Computed values

## CoAu2Cu (C2/m, no. 12)
RPBE results
enthalpy of formation: 0.23 eV per atom

## Hg6SSe5 (R3)
Stillinger-Weber (force field) results
remark: without LO-TO splitting
maximum zone-center phonon frequency (no LO-TO splitting): 328 1/cm